{"formula": "MgZr3", "sg": "Pm-3m", "xc": "EAM (force field)", "longitudinal speed of sound in a polycrystal [km/s]": 5.229, "transverse speed of sound in a polycrystal [km/s]": 2.444, "elastic Debye temperature [K]": 290.1}